Computed values

When monoclinic Ag3Br4Cl [Cm] is calculated with HSE06, the theoretical E_gap is 0.00 eV. When monoclinic Cd2TaN3 [C2/m] is calculated with PBEsol, the theoretical E_gap is 1.13 eV.